DFT results

With HSE, we obtain for kesterite Cu2MgSnSe4 a calculated minimum direct band gap of 1.10 eV, a calculated E_g (with SOC) of 1.03 eV, a mass density of 5.00 g/cm^3 and a decomposition energy ΔE_d (compound minus competing phases) of -2 meV/atom. Measurements on Cu2MgSnSe4 (tetragonal, I-42m) find a density of 5.197 g/cm³ (polycrystal, calculated from X-ray cell).

Calculations on delta-NbN with r²SCAN yield a net magnetic moment μ of 0.00 μB/atom.

Calculations on PtGaO4 in #109 with r²SCAN yield an incompressibility of 233 GPa.

Calculations on Y3C4 in P4/mnc with r²SCAN yield a formation enthalpy of -0.47 eV atom⁻¹.

With r²SCAN, we obtain for RuNbO4 in C2/m (remark: the magnetic order is undecided) a largest local moment of 0.64 μB, a magnetization of 0.17 T, an absolute spin polarisation at the Fermi level of 96 % and an energy of the lowest non-ferromagnetic order relative to the ferromagnetic state of -1 meV per magnetic atom.

Calculations on Sc8CoNi2 in C2/m with r²SCAN yield an incompressibility of 73 GPa.

Calculations on ZnV2O4 in I41/a with r2SCAN+U yield a rigidity modulus of 72 GPa and a Young's modulus (Y) of 191 GPa.

Calculations on AgI in #216 with r2SCAN+rVV10 yield an E_b (hydrogenic donor) of 72.8 meV, an a_B* of a hydrogen-like donor of 15.7 Å and a static relative permittivity ε_r screening a point charge of 6.4.

Calculations on the Ag2NiF4 (100) surface in #14 (slab: large) with the study of adsorption in HSE06 (starting from r2SCAN's structures) yield an adsorption energy E_ads of CO calculated with the HSE06 hybrid functional of -0.55 eV.

Calculations on Sc23TcSe24S24 in #1 with r²SCAN (remark: the magnetic order is undecided) yield a largest local moment of 1.43 μB, a magnetization of 0.02 T and an energy of the lowest non-ferromagnetic order relative to the ferromagnetic state of 0.0 meV per magnetic atom.

With r2SCAN+rVV10, we obtain for the cubic RuO4 (311) surface a surface energy per unit area of 0.19 J/m2.

With r²SCAN, we obtain for Ni2PtCu in #123 a largest local moment of 0.76 μB, a magnetization of 0.40 T, an absolute spin polarisation at the Fermi level of 55 % and an energy of the lowest non-ferromagnetic order relative to the ferromagnetic state of 37 meV per magnetic atom.

With r²SCAN, we obtain for the Cu6ZnAl3 (10-4) surface in #11 an E_vac − E_F of 4.44 eV.

Calculations on Mg4Ti2C in #164 (non-spin-polarized) with r²SCAN yield a formation enthalpy of -0.33 eV atom⁻¹.

Calculations on the CdInAlO4 (112) surface in #63 with r²SCAN yield an ionization energy of 6.44 eV.

With r²SCAN, we obtain for Ce2Mn3Cu9As7 in #174 a formation enthalpy of -0.47 eV atom⁻¹.